[PBE+D3(BJ)] CdCl2 (cadmium chloride), ultrathin sheet, bilayer, parallel stacking, Cl over Cl: valence band maximum below the vacuum level = 7.97 eV